Computed values

crystal  case  theory  remark  vertical +1-to-0 level measured from the valence band maximum of 4H-SiC [eV]  relaxation energy after the vertical transition from charge +1 to 0 [eV]  vertical 0-to-+1 level measured from the valence band maximum of 4H-SiC [eV]  relaxation energy after the vertical transition from charge 0 to +1 [eV]  total mass-weighted displacement, +1/0 [amu^½ Å]
near-interfacial Si atom occupying one C site in a stack of SiO₂ on the polar planes of 4H-SiC  Si-coordinated site (CN = 4) in 4H-SiC, d = 6.4 Å from interface 1, (0001) Si face in contact with SiO₂  HSE06  one site in one model; this method missed its lab check  0.68  0.37  0.01  0.30  0.9